We ran RPBE on the Mo (bcc) grain boundary (Σ3, twist, (110) plane) with Au solute (one solute atom per 0.84 nm²) (remark: the same calculation in r2SCAN missed its lab check) and found that its segregation energy at the preferred site with respect to the substitutional position in bulk Mo (negative = exothermic) is -0.42 eV.